| formula | space group | theory | average volume per atom [Å³/atom] |
|---|---|---|---|
| rhombohedral GeSi5N8 | R-3m | DFT-PBEsol | 8.6 |